First-principles data

Sb2SeTe2, two-dimensional (2D) nanosheet, bilayer, 180° twist, Te on top of Se | PBE+D3(BJ) | binding energy per unit area between the two layers: 0.236 J m⁻²
indium monoselenide, two-dimensional (2D) nanosheet, bilayer, 180° twist, Se on top of In | PET-OMAD-S+D3(BJ) (machine-learned potential) | binding energy per unit area between the two layers: 0.484 J m⁻²
GeSSe, two-dimensional (2D) nanosheet, bilayer, 180° twist, S on top of S | PET-OMat-S+D3(BJ) (machine-learned potential) | binding energy per unit area between the two layers: 0.322 J m⁻²
indium monotelluride, two-dimensional (2D) nanosheet, bilayer, 180° twist, Te on top of Te | DFT-LDA | binding energy per unit area between the two layers: 0.068 J m⁻²